DFT (r2SCAN) gives potassium hexabromoselenate (K$_2$SeBr$_6$) (space group Fm$\bar{3}$m, #225) (-0.5% uniaxial strain along [110]) a strain energy of 0.077 meV atom⁻¹ and a tension-positive uniaxial stress of -0.113 GPa.